Simulation summary

| Formula | Space group | System | Functional | Remark | Debye temperature from elastic constants [K] | measured |
|---|---|---|---|---|---|---|
| VO2 | Fm-3m | - | GGA-PBEsol | - | 755.2 | VO2.00 (alloy): Debye temperature 700 K (powder, calorimetric, from heat capacity at 150 K, semiconducting phase) |
| Zr2LaNaO6 | R3 | at the lattice parameters of NaLaTi2O6 | GGA-PBEsol | - | 400.8 | - |
| AlTaNb2 | P4/mmm | - | GGA-PBEsol | - | 356.4 | - |
| In3Ti5 | Cmmm | - | r²SCAN | - | 346.3 | - |
| CaBeSbH | P3m1 | - | r²SCAN | - | 409.1 | - |
| Ti2Al | Cmcm | - | GGA-PBEsol | - | 528.7 | - |
| ScInN2 | R-3m | - | GGA-PBEsol | - | 594.8 | - |
| Ti5Ga3 | Cmmm | - | r²SCAN | - | 392.6 | - |
| Lu2Si2S7 | C2/m | - | r²SCAN | - | 317.2 | - |
| Pd2AgSn | P4/mmm | - | r²SCAN | doubtful: it relaxed to a cell whose proportions differ from the given one's by over 8% | 203.8 | - |
| Ga4Nb3 | Immm | - | r²SCAN | - | 392.6 | - |
| IrCoTi2Ge2 | Pmc21 | - | GGA-PBEsol | - | 409.0 | - |
| Zn2SrBa | R3m | - | r²SCAN | - | 125.8 | - |
| LiZnInSe3 | Cm | - | GGA-PBEsol | - | 215.4 | - |
| B2SbAs | P-4m2 | - | HSE | - | 574.5 | - |
| Lu3CP | Cmcm | - | GGA-PBEsol | - | 313.5 | - |
| CuPd2Sn | P4/mmm | - | DFT-LDA | - | 308.6 | - |
| RuSc2Mg | P4/mmm | - | GGA-PBEsol | - | 357.0 | - |
| Sn3Mg4 | Immm | - | GGA-PBEsol | - | 174.0 | - |
| SnCdRb2Te4 | I-42m | - | r²SCAN | - | 140.6 | - |
| Ti7Ir | I4/mmm | - | SevenNet-l3i5 (machine-learned potential) | doubtful: it relaxed to a cell whose proportions differ from the given one's by over 8% | 159.5 | - |
| Fe3Mo | Pm-3m | - | r²SCAN | doubtful | 396.8 | - |
| Sr2CaIrS6 | P21/c | - | GGA-PBEsol | - | 273.9 | - |
| TaNiSi2 | Cmcm | - | GGA-PBEsol | doubtful: it relaxed to a cell whose proportions differ from the given one's by over 8% | 366.1 | - |
| Li5PTe | P4/mmm | at the lattice parameters of Li5PSe | GGA-PBEsol | - | 466.1 | - |
| Zr2BP | Cmcm | - | r²SCAN | - | 448.9 | - |
| AgMg2F5 | Cmcm | - | PBE0-1/3 | - | 390.0 | - |
| TiSnPb2O6 | P4mm | - | SevenNet-l3i5 (machine-learned potential) | - | 333.9 | - |
| ZnTlSbBr6 | P312 | at the lattice parameters of TlCdSbBr6 | GGA-PBEsol | - | 114.0 | - |
| RbCs3S2 | P-4m2 | - | GGA-PBEsol | - | 128.9 | - |
| Pt2CuZn | I4/mmm | - | GGA-PBEsol | - | 293.2 | - |
| Hg3ZnS4 | Amm2 | - | SOGGA11 | - | 202.3 | - |